Computed values

According to r2SCAN, Be2 S1 Se4 Zn3 (space group #160) (pressure: 6 GPa) has a volume of 18.5 Å³ per atom. At the r²SCAN+D3(BJ)-ATM level, the titanium tin oxide TiSnO<sub>4</sub> (space group #65) shows a volume of 11.2 Å³ per atom. According to LDA, Zr2WS6 (space group C2/m) has a volume of 19.0 Å³ per atom. According to HSEsol+SOC, Rh<sub>2</sub>CuPb intermetallic (space group #225) has a volume of 14.8 Å³ per atom.